Relaxed structures from a DFT study of C on As's site at the B core of the 90° Shockley partial in BAs (F-43m)

They can include metastable forms and reference structures, such as a clean host or a free molecule. Learned potentials proposed many of the starting structures, and made any amorphous part.

The defect in the dipole's cell (As287B288C, charge -1), relaxed in r2SCAN:
576
Lattice="16.5858 -16.6472 0.0114 18.557 16.6472 -0.0169 0 0 13.5337" pbc="T T T"
As 17.351 -14.211 0.015
B 19.267 -13.518 0.01
As 13.292 -11.441 0.015
As 19.166 -11.439 0.01
B 15.246 -10.74 0.016
B 21.075 -10.702 0.01
As 9.28 -8.667 0.014
As 15.207 -8.657 0.013
As 21.042 -8.652 0.01
B 17.166 -7.969 0.012
As 17.181 -5.892 0.012
As 22.989 -5.92 0.003
B 24.934 -5.261 0.019
B 13.263 -5.174 0.007
B 19.145 -5.204 0.009
As 24.966 -3.21 0.03
As 13.336 -3.087 0.007
As 19.224 -3.13 0.009
B 3.219 -2.425 0.027
B 15.352 -2.416 0.008
B 21.196 -2.449 0.001
As 3.079 -0.341 0.029
As 15.565 -0.341 0.022
B 1.046 0.352 0.006
B 17.553 0.351 0.004
As 17.788 2.424 0.009
As 30.004 2.379 0.015
As 12.048 2.543 0.024
B 25.825 3.018 0.034
B 19.779 3.12 0.006
B 31.947 3.128 0.008
B 13.988 3.171 0.01
As 25.849 5.139 0.015
As 14.069 5.223 0.009
As 19.888 5.197 0.006
B 16.014 5.902 0.006
B 21.871 5.882 0.008
B 27.841 5.853 0.004
As 10.246 7.968 -0.007
As 16.051 7.963 0.006
As 21.907 7.97 0.005
B 12.186 8.633 0.015
B 17.993 8.662 0.002
B 23.875 8.669 0.008
As 12.182 10.673 0.031
As 17.981 10.734 0
As 23.861 10.77 -0.001
B 14.104 11.372 -0.004
B 19.918 11.44 0
As 19.847 13.515 0.002
B 15.946 14.179 -0.008
B 26.908 -2.582 0.108
B 11.571 0.56 0.296
As 27.216 -0.587 0.408
B 9.905 0.552 0.996
As 29.497 -0.554 1.545
As 9.309 2.532 1.528
B 10.279 -5.117 1.647
As 10.297 -3.002 1.585
B 7.361 5.959 1.641
As 14.421 -14.215 1.706
B 16.349 -13.506 1.707
As 16.246 -11.433 1.705
As 22.042 -11.414 1.686
B 12.261 -10.78 1.706
B 18.183 -10.739 1.701
As 12.238 -8.668 1.698
As 18.142 -8.666 1.701
As 23.931 -8.657 1.678
B 14.215 -7.969 1.705
B 20.082 -7.964 1.701
B 25.873 -8.007 1.695
B 8.288 -7.945 1.703
As 25.874 -5.979 1.705
As 14.229 -5.874 1.705
As 20.097 -5.9 1.701
As 8.282 -5.811 1.685
B 16.214 -5.196 1.704
B 22.047 -5.221 1.696
As 22.113 -3.153 1.698
As 4.245 -3.105 1.716
As 16.292 -3.115 1.707
B 29.705 -2.581 1.696
B 24.065 -2.491 1.714
B 6.194 -2.359 1.729
B 12.38 -2.355 1.682
B 18.283 -2.428 1.7
As 18.477 -0.354 1.691
As 24.238 -0.407 1.682
B 20.481 0.342 1.668
B 33.255 0.347 1.675
B 14.683 0.363 1.724
As 3.643 2.44 1.707
As 14.891 2.438 1.703
As 20.741 2.412 1.69
B 28.877 2.986 1.703
B 16.856 3.125 1.701
B 22.779 3.079 1.692
B 5.521 3.171 1.67
B 11.163 3.298 1.684
As 28.83 5.125 1.694
As 16.96 5.197 1.698
As 22.858 5.172 1.696
As 11.197 5.302 1.692
B 24.86 5.841 1.715
B 13.135 5.931 1.698
B 18.923 5.892 1.697
As 13.156 7.968 1.705
As 18.964 7.968 1.695
As 24.877 7.964 1.7
B 15.087 8.655 1.697
B 20.922 8.665 1.695
As 15.075 10.711 1.696
As 20.911 10.748 1.694
B 16.996 11.42 1.691
B 22.863 11.459 1.696
As 16.926 13.489 1.686
B 18.837 14.2 1.688
As 18.654 16.292 1.68
B 27.804 -5.321 1.754
As 27.802 -3.293 1.798
As 6.015 -0.267 1.783
As 12.713 -0.285 1.764
B 3.966 0.361 1.768
As 26.741 2.316 1.775
B 26.196 0.285 1.936
As 9.835 -0.24 3.029
B 8.343 3.275 3.249
B 9.399 -2.3 3.289
As 32.295 -0.383 3.338
B 23.304 0.306 3.345
B 30.248 0.312 3.314
As 8.327 5.295 3.313
As 17.34 -14.208 3.403
B 19.248 -13.497 3.405
As 13.287 -11.448 3.395
As 19.157 -11.432 3.396
B 15.244 -10.746 3.396
B 21.077 -10.731 3.388
As 9.278 -8.671 3.394
As 15.207 -8.663 3.394
As 21.041 -8.673 3.388
B 17.166 -7.973 3.393
B 22.971 -7.986 3.376
B 11.251 -7.949 3.385
As 17.182 -5.896 3.393
As 22.974 -5.946 3.386
As 11.255 -5.831 3.367
B 24.915 -5.318 3.391
B 13.252 -5.16 3.397
B 19.144 -5.204 3.392
B 7.307 -5.1 3.396
As 24.93 -3.299 3.397
As 30.645 -3.208 3.407
As 13.306 -3.064 3.406
As 19.222 -3.132 3.39
As 7.29 -2.964 3.388
B 3.199 -2.437 3.399
B 15.338 -2.409 3.404
B 21.187 -2.446 3.386
As 21.349 -0.37 3.372
As 2.977 -0.346 3.413
As 15.545 -0.335 3.438
B 1.004 0.352 3.39
B 11.78 0.392 3.442
B 17.558 0.352 3.408
As 17.792 2.424 3.392
As 23.714 2.366 3.414
As 29.973 2.387 3.375
As 12.016 2.478 3.371
As 6.465 2.551 3.386
B 13.967 3.139 3.391
B 19.786 3.116 3.385
B 31.935 3.117 3.375
As 25.844 5.133 3.432
As 14.058 5.205 3.389
As 19.891 5.196 3.386
B 27.84 5.845 3.393
B 16.007 5.889 3.389
B 21.877 5.881 3.386
B 10.247 5.965 3.377
As 10.25 7.99 3.388
As 16.045 7.954 3.387
As 21.914 7.974 3.385
B 12.193 8.636 3.401
B 17.987 8.654 3.387
B 23.89 8.677 3.389
As 12.19 10.668 3.421
As 17.973 10.726 3.384
As 23.886 10.788 3.383
B 14.103 11.383 3.395
B 19.908 11.427 3.383
As 19.832 13.501 3.379
B 15.944 14.18 3.375
B 26.828 -2.594 3.506
B 25.815 3.011 3.476
B 6.924 0.562 3.668
As 26.52 -0.59 3.808
B 8.561 0.554 4.4
As 24.227 -0.563 4.93
As 9.181 2.518 4.927
As 10.286 -3.005 5.039
B 33.228 0.345 5.047
B 7.37 5.95 5.031
As 14.4 -14.218 5.089
B 16.333 -13.51 5.094
As 16.238 -11.436 5.091
As 22.039 -11.398 5.091
B 12.286 -10.748 5.088
B 18.176 -10.74 5.09
As 12.253 -8.652 5.079
As 18.136 -8.669 5.087
As 23.936 -8.657 5.066
B 8.289 -7.96 5.09
B 14.224 -7.961 5.085
B 20.078 -7.978 5.082
B 25.873 -7.99 5.088
As 25.874 -5.959 5.097
As 14.237 -5.873 5.083
As 20.088 -5.916 5.083
As 8.288 -5.838 5.084
B 27.809 -5.306 5.124
B 16.22 -5.196 5.085
B 22.032 -5.244 5.078
B 10.274 -5.123 5.065
As 22.082 -3.194 5.078
As 4.225 -3.122 5.083
As 16.303 -3.118 5.086
B 24.023 -2.577 5.074
B 29.665 -2.505 5.087
B 6.159 -2.369 5.078
B 18.291 -2.426 5.083
B 12.334 -2.349 5.119
As 18.488 -0.352 5.092
As 29.491 -0.41 5.056
B 20.47 0.347 5.072
B 3.847 0.364 5.116
B 14.571 0.369 5.145
As 14.877 2.438 5.091
As 20.728 2.419 5.083
As 3.639 2.453 5.087
B 16.852 3.12 5.083
B 22.748 3.1 5.084
B 28.959 3.091 5.096
B 5.524 3.204 5.091
B 11.12 3.173 5.059
As 11.171 5.232 5.064
As 16.958 5.195 5.081
As 22.847 5.183 5.084
As 28.881 5.181 5.083
B 13.116 5.898 5.081
B 18.924 5.887 5.079
B 24.846 5.861 5.1
As 13.145 7.948 5.088
As 18.963 7.963 5.078
As 24.872 7.968 5.086
B 15.082 8.637 5.079
B 20.921 8.657 5.078
As 15.074 10.692 5.078
As 20.906 10.739 5.074
B 16.992 11.416 5.075
B 22.857 11.444 5.074
As 16.927 13.488 5.07
B 18.839 14.197 5.071
As 18.635 16.289 5.058
As 27.801 -3.274 5.159
As 5.801 -0.288 5.161
As 12.489 -0.261 5.241
As 26.991 2.351 5.164
B 27.537 0.308 5.324
As 8.664 -0.268 6.406
B 9.131 -2.328 6.663
As 21.427 -0.379 6.729
B 23.481 0.307 6.701
B 30.424 0.306 6.721
As 23.753 2.375 6.745
B 8.34 3.25 6.662
As 8.319 5.276 6.718
As 17.336 -14.209 6.789
B 19.247 -13.502 6.79
As 13.292 -11.441 6.784
As 19.158 -11.431 6.783
B 15.246 -10.74 6.786
B 21.075 -10.714 6.781
As 9.28 -8.666 6.786
As 15.207 -8.658 6.78
As 21.043 -8.658 6.777
B 11.257 -7.959 6.769
B 17.166 -7.97 6.78
B 22.979 -7.97 6.762
As 11.268 -5.85 6.751
As 17.181 -5.892 6.779
As 22.989 -5.921 6.771
B 24.934 -5.262 6.787
B 7.256 -5.162 6.775
B 13.263 -5.174 6.775
B 19.145 -5.204 6.775
As 24.966 -3.21 6.797
As 30.646 -3.224 6.763
As 7.184 -3.074 6.768
As 13.338 -3.087 6.777
As 19.224 -3.13 6.776
B 3.217 -2.433 6.789
B 15.353 -2.416 6.776
B 21.196 -2.449 6.768
As 32.372 -0.375 6.754
As 2.992 -0.345 6.826
As 15.564 -0.341 6.792
B 0.995 0.349 6.795
B 17.552 0.351 6.773
As 17.787 2.423 6.777
As 30.004 2.379 6.784
As 6.488 2.477 6.781
As 12.054 2.549 6.792
B 25.825 3.018 6.802
B 19.778 3.119 6.773
B 31.947 3.128 6.779
B 13.993 3.175 6.777
As 25.849 5.139 6.783
As 14.071 5.225 6.777
As 19.886 5.194 6.774
B 10.245 5.942 6.752
B 16.015 5.902 6.773
B 21.87 5.878 6.776
B 27.841 5.854 6.773
As 10.249 7.973 6.761
As 16.05 7.962 6.773
As 21.905 7.964 6.773
B 12.189 8.635 6.782
B 17.991 8.66 6.77
B 23.875 8.659 6.777
As 12.183 10.675 6.799
As 17.977 10.731 6.768
As 23.859 10.754 6.77
B 14.105 11.374 6.763
B 19.914 11.432 6.768
As 19.841 13.508 6.767
B 15.946 14.179 6.761
B 26.909 -2.582 6.875
B 6.734 0.382 6.862
B 11.594 0.566 7.065
As 27.217 -0.587 7.175
B 9.939 0.564 7.756
As 29.497 -0.555 8.314
As 9.318 2.532 8.294
As 23.932 -8.661 8.448
B 10.278 -5.114 8.416
As 10.296 -2.998 8.358
B 12.379 -2.353 8.45
As 24.238 -0.407 8.449
B 20.481 0.343 8.435
B 7.362 5.954 8.414
As 14.421 -14.215 8.481
B 16.35 -13.507 8.485
As 16.246 -11.433 8.477
As 22.042 -11.415 8.466
B 12.261 -10.78 8.474
B 18.183 -10.74 8.477
As 12.238 -8.668 8.466
As 18.142 -8.666 8.471
B 14.215 -7.969 8.473
B 20.082 -7.964 8.467
B 25.873 -8.009 8.463
B 8.288 -7.944 8.481
As 25.874 -5.98 8.473
As 14.229 -5.874 8.473
As 20.096 -5.9 8.466
As 8.283 -5.808 8.474
B 27.804 -5.322 8.522
B 16.214 -5.196 8.472
B 22.046 -5.221 8.464
As 22.113 -3.153 8.464
As 4.245 -3.107 8.483
As 16.292 -3.115 8.475
B 29.705 -2.581 8.464
B 24.065 -2.492 8.481
B 6.192 -2.362 8.485
B 18.283 -2.428 8.467
As 18.477 -0.354 8.459
As 12.71 -0.284 8.541
B 33.256 0.347 8.46
B 3.966 0.358 8.523
B 14.681 0.363 8.496
As 26.741 2.316 8.542
As 3.644 2.438 8.472
As 14.891 2.439 8.471
As 20.741 2.413 8.458
B 28.877 2.986 8.472
B 16.856 3.125 8.469
B 22.779 3.079 8.459
B 5.52 3.172 8.474
B 11.168 3.302 8.453
As 28.83 5.125 8.463
As 16.96 5.197 8.466
As 22.858 5.172 8.464
As 11.198 5.304 8.461
B 24.86 5.841 8.484
B 13.136 5.933 8.466
B 18.923 5.892 8.464
As 13.157 7.969 8.473
As 18.964 7.968 8.463
As 24.878 7.966 8.471
B 15.088 8.656 8.465
B 20.922 8.665 8.463
As 15.075 10.711 8.465
As 20.911 10.748 8.462
B 16.996 11.42 8.46
B 22.863 11.459 8.461
As 16.927 13.489 8.454
B 18.838 14.2 8.459
As 18.656 16.292 8.48
As 27.802 -3.293 8.565
As 6.011 -0.277 8.672
B 26.196 0.285 8.702
As 9.798 -0.228 9.802
B 9.385 -2.287 10.05
B 8.325 3.227 10.023
B 22.971 -7.985 10.144
As 11.254 -5.829 10.135
As 21.349 -0.37 10.138
As 32.293 -0.383 10.112
B 23.304 0.306 10.112
B 30.246 0.312 10.084
As 29.973 2.386 10.144
As 12.014 2.479 10.141
B 31.935 3.118 10.145
As 8.317 5.264 10.083
B 10.237 5.952 10.145
As 19.839 13.509 10.145
B 15.944 14.18 10.144
As 17.356 -14.211 10.179
B 19.27 -13.515 10.185
As 13.288 -11.448 10.164
As 19.165 -11.442 10.169
B 15.244 -10.745 10.165
B 21.076 -10.719 10.158
As 9.278 -8.671 10.166
As 15.207 -8.663 10.162
As 21.039 -8.666 10.155
B 17.166 -7.973 10.161
B 11.251 -7.948 10.153
As 17.182 -5.896 10.16
As 22.974 -5.945 10.153
B 24.915 -5.318 10.158
B 13.251 -5.159 10.165
B 19.144 -5.204 10.158
B 7.298 -5.054 10.182
As 24.93 -3.299 10.164
As 30.645 -3.209 10.175
As 13.304 -3.063 10.174
As 19.222 -3.132 10.156
As 7.27 -2.882 10.186
B 3.205 -2.429 10.164
B 15.337 -2.409 10.171
B 21.187 -2.446 10.153
As 3.068 -0.344 10.22
As 15.545 -0.335 10.208
B 1.058 0.354 10.184
B 11.756 0.397 10.211
B 17.559 0.352 10.176
As 17.793 2.425 10.16
As 23.714 2.366 10.181
As 6.444 2.49 10.198
B 25.815 3.012 10.243
B 13.966 3.139 10.16
B 19.787 3.118 10.153
As 25.844 5.133 10.201
As 14.057 5.205 10.157
As 19.893 5.199 10.154
B 27.84 5.846 10.163
B 16.007 5.89 10.156
B 21.879 5.886 10.154
As 10.245 7.981 10.156
As 16.046 7.955 10.155
As 21.917 7.981 10.153
B 12.189 8.631 10.168
B 17.989 8.658 10.154
B 23.892 8.69 10.159
As 12.188 10.665 10.188
As 17.977 10.73 10.152
As 23.891 10.809 10.154
B 14.102 11.381 10.163
B 19.913 11.436 10.151
B 26.828 -2.594 10.273
As 26.518 -0.591 10.575
B 6.777 0.435 10.758
B 8.513 0.515 11.219
As 24.226 -0.564 11.696
As 9.173 2.49 11.705
As 12.253 -8.651 11.845
As 23.939 -8.658 11.832
B 20.077 -7.974 11.849
As 14.237 -5.873 11.85
As 20.087 -5.914 11.85
B 22.032 -5.243 11.844
B 10.271 -5.117 11.83
As 22.082 -3.193 11.845
As 10.278 -2.999 11.803
B 24.023 -2.577 11.841
B 18.291 -2.426 11.85
As 29.486 -0.411 11.822
B 20.471 0.348 11.838
B 33.239 0.346 11.814
As 20.729 2.419 11.85
B 16.853 3.122 11.85
B 11.111 3.165 11.828
As 11.165 5.225 11.832
As 16.961 5.198 11.848
As 28.881 5.18 11.849
B 13.112 5.895 11.849
B 18.927 5.893 11.846
B 7.37 5.95 11.797
As 18.969 7.973 11.845
B 15.081 8.636 11.846
B 20.931 8.676 11.845
As 15.075 10.692 11.845
As 20.924 10.768 11.841
B 16.994 11.417 11.842
B 22.882 11.498 11.842
As 16.931 13.49 11.837
B 18.845 14.2 11.839
As 18.656 16.291 11.827
As 14.406 -14.218 11.856
B 16.341 -13.51 11.861
As 16.241 -11.436 11.858
As 22.038 -11.378 11.856
B 12.285 -10.747 11.855
B 18.18 -10.743 11.856
As 18.138 -8.671 11.854
B 8.286 -7.95 11.857
B 14.224 -7.96 11.852
B 25.873 -7.989 11.855
As 25.874 -5.959 11.863
As 8.281 -5.82 11.852
B 27.809 -5.306 11.89
B 16.22 -5.195 11.851
As 27.8 -3.274 11.926
As 16.302 -3.118 11.853
As 4.251 -3.043 11.852
B 29.664 -2.506 11.854
B 12.327 -2.348 11.885
B 6.09 -1.994 11.871
As 18.489 -0.352 11.858
B 4.208 0.25 11.898
B 14.565 0.37 11.912
As 3.694 2.403 11.857
As 14.876 2.438 11.859
As 26.99 2.351 11.931
B 22.748 3.101 11.85
B 28.958 3.09 11.862
B 5.525 3.246 11.857
As 22.848 5.186 11.851
B 24.846 5.865 11.867
As 13.143 7.945 11.855
As 24.872 7.975 11.852
C 5.814 -0.267 11.958
As 12.476 -0.26 12.007
B 27.534 0.308 12.09
As 8.626 -0.289 13.173
B 6.582 0.276 13.347
B 9.127 -2.326 13.43
B 8.321 3.229 13.427
B 11.256 -7.958 13.534
B 22.979 -7.968 13.526
As 11.268 -5.849 13.515
B 7.242 -5.123 13.528
As 30.646 -3.225 13.529
As 7.158 -3.007 13.509
As 21.427 -0.379 13.496
As 32.368 -0.376 13.513
B 23.481 0.307 13.468
B 30.422 0.306 13.483
As 6.465 2.439 13.501
As 23.753 2.375 13.512
As 8.31 5.263 13.483
B 10.238 5.935 13.519
